Computed values

Q: What does optB88-vdW//r2SCAN+rVV10 give for the reaction [Cl]* + Hf(NMe2)4 → NMe2* + [Cl]Hf(NMe2)3 (Hf(NMe2)4 = tetrakis(dimethylamido)hafnium) at a full inhibitor layer of trichloro(propyl)silane (bound by Si(nPr)Cl3 → SiC3H7* + 3 Cl*; 1.3 per nm²) on clean (110) facet of W (simulation cell cross-section 1.48 nm²) (remark: not checked against measurements; from a constrained structure, not a true saddle)?
A: The apparent barrier (transition state vs. separated reactants) is -0.90 eV and the E_a from the adsorbed state is 0.55 eV.

Task: estimate the optB88-vdW//r2SCAN+rVV10 result for the reaction MoO2Cl2 → MoOCl2* + O* at a full inhibitor layer of methanethiol (bound by MeSH → CH3S* + ½ H2; 7.8 per nm²), less one molecule per cell, on clean (110) facet of Mo (simulation cell cross-section 1.54 nm²) (remark: not checked against measurements; a higher saddle may lie on the way; the inhibitors move aside, over an unknown barrier).
Answer: apparent barrier (transition state vs. separated reactants) -2.18 eV and TS energy on the inhibited surface relative to that on the uninhibited surface, each at its best site 2.45 eV

Task: estimate the ωB97M-V//r2SCAN+rVV10 result for the reaction Mo(CO)6 → MoC6O6(NH2)* (in which the surface's Si-N bond parts, with what it took from the surface in brackets) at a full inhibitor layer of trichloro(propyl)silane (bound by Si(nPr)Cl3 + H* → SiC3H7Cl2* + HCl; 2.6 per nm²) on NH₂/NH-terminated amorphous Si₃N₄ (4.3 NH₂/nm², 4.3 NH/nm²) (simulation cell cross-section 1.16 nm²) (remark: not checked against measurements; a higher saddle may lie on the way; an unconfirmed saddle; its edge-sharing tetrahedra may be unusually reactive; one patch of a glass that a learned potential made; the slab has a lower form).
Answer: apparent barrier (transition state vs. separated reactants) 2.74 eV, E_a from the adsorbed state 3.42 eV and TS energy on the inhibited surface relative to that on the uninhibited surface, each at its best site 1.58 eV

Task: estimate the rev-vdW-DF2//r2SCAN+rVV10 result for the reaction [C2H3O2]* + Hf(NEtMe)4 → NEtMe* + [C2H3O2]Hf(NEtMe)3 (Hf(NEtMe)4 = tetrakis(ethylmethylamido)hafnium) at a full inhibitor layer of acetic acid (bound by AcOH + OH* → C2H3O2* + H2O; 3.4 per nm²), less one molecule per cell, on OH-terminated amorphous SiO₂ (4.1 OH nm⁻²) (simulation cell cross-section 1.45 nm²) (remark: not checked against measurements; from a constrained structure, not a true saddle; one patch of a glass that a learned potential made; the slab has a lower form).
Answer: apparent barrier (transition state vs. separated reactants) -0.13 eV and E_a from the adsorbed state 0.67 eV